DFT results

PBEsol predicts that Cd₄BeS₄Se (space group R3m) has an orientationally averaged effective hole mass (harmonic average) of 0.354 m0.
TPSS predicts that Al₄In₂P₃Sb₃ (space group P3m1) has an orientationally averaged effective hole mass (harmonic average) of 0.226 m0.
HSE06 predicts that SnRb₂Cl₄Br₂ (space group I4/mmm) (remark: doubtful) has an orientationally averaged effective hole mass (harmonic average) of 1.298 m0.
mBJ gives ZnBe₃S₃Se (space group P3m1) an orientationally averaged effective hole mass (harmonic average) of 0.642 m0.
LDA gives InCaO₆I (space group P312) an orientationally averaged effective hole mass (harmonic average) of 4.069 m0.
r2SCAN predicts that Pb4GeSe2Te3 (space group R3m) (remark: doubtful) has an orientationally averaged effective hole mass (harmonic average) of 0.149 m0.
TASK gives NaAlS₂ (sodium aluminum sulfide) (space group P3̄m1) (remark: doubtful) an orientationally averaged effective hole mass (harmonic average) of 0.984 m0.
PBEsol+U gives ScZn2SbO6 (space group R3) (remark: doubtful) an orientationally averaged effective hole mass (harmonic average) of 3.056 m0.
PBEsol gives CsKLi₂Cl₄ (cesium potassium lithium chloride) (space group Cmmm) (remark: doubtful) an orientationally averaged effective hole mass (harmonic average) of 1.377 m0.
PBEsol+D3(BJ) gives Hg₃MgS₂SeTe (space group Cm) (remark: doubtful: it relaxed to a cell whose proportions differ from the given one's by over 8%) an orientationally averaged effective hole mass (harmonic average) of 0.122 m0 and a Hg₄S₂SeTe–Mg₄S₂SeTe mixing energy (Cm endmembers as reference) of -0.204 meV per atom.
LDA predicts that In₄SeS₃ (space group Cm) has an orientationally averaged effective hole mass (harmonic average) of 0.168 m0.
mTASK gives CdBaOTe (space group P6₃mc) an orientationally averaged effective hole mass (harmonic average) of 0.421 m0.
PBEsol gives CsKCaBrI3 (space group Imm2) (remark: doubtful) an orientationally averaged effective hole mass (harmonic average) of 1.697 m0.
AK13 gives SnCd₂Hg₂Se₅ (tin cadmium mercury selenide) (space group I4̄m2) (remark: doubtful) an orientationally averaged effective hole mass (harmonic average) of 4.262 m0.
LDA predicts that AsSeI (space group P2₁/m) (remark: doubtful) has an orientationally averaged effective hole mass (harmonic average) of 0.574 m0.
WC predicts that KRbNa₂S₂ (potassium rubidium sodium sulfide) (space group P4mm) has an orientationally averaged effective hole mass (harmonic average) of 1.384 m0, an arithmetic mean of the Voigt and Reuss shear moduli of 12.88 GPa, a modulus of elasticity (Hill average) of 32.91 GPa, a second-order elastic constant C11 of 46.66 GPa and a second-order elastic constant C12 of 6.68 GPa.
vdW-DF3-opt1 gives Ba₃Sc₂WO₉ (barium scandium tungsten oxide) (space group P3̄m1) an orientationally averaged effective hole mass (harmonic average) of 1.197 m0.
r2SCAN gives ZrLiAsO₅ (space group C2/c) (remark: doubtful) an orientationally averaged effective hole mass (harmonic average) of 0.757 m0.
LMBJ predicts that B₂CTe (space group I4̄2d) has an orientationally averaged effective hole mass (harmonic average) of 0.454 m0.
r2SCAN predicts that Mg₂HgZn₂Se₅ (magnesium mercury zinc selenide) (space group R3m) has an orientationally averaged effective hole mass (harmonic average) of 0.367 m0.
r2SCAN gives Ru₃As₁₀P₂ (space group P1̄) (remark: doubtful) an orientationally averaged effective hole mass (harmonic average) of 0.509 m0.
PBEsol gives MgCdZn₂S₄ (magnesium cadmium zinc sulfide) (space group P4̄2m) an orientationally averaged effective hole mass (harmonic average) of 0.421 m0, an arithmetic mean of the Voigt and Reuss shear moduli of 24.20 GPa, a modulus of elasticity (Hill average) of 64.92 GPa, a second-order elastic constant C11 of 85.03 GPa and a second-order elastic constant C12 of 58.12 GPa.
PBEsol gives SbGaS₃ (space group R3c) an orientationally averaged effective hole mass (harmonic average) of 0.466 m0 and a maximum phonon frequency at Γ (simulation cell) of 317.3 cm-1.
mBEEF gives ZrGeO₄ (space group Cmmm) an orientationally averaged effective hole mass (harmonic average) of 1.801 m0.